DFT results

Formula	Space group	System	Method	Remark	Volume [Å³ per atom]
orthorhombic Mn₆Pd₅Ni	Immm, No. 71	-	GGA-PBEsol	not the ground state	14.0
VNbCN	C2/m	at 3 GPa	GGA-PBEsol	-	9.8
Mn2Ge	P63/mmc	-	GGA-PBEsol	-	12.2
cubic TaW₂Ag	Fm3̄m, No. 225	-	GGA-PBEsol	-	16.4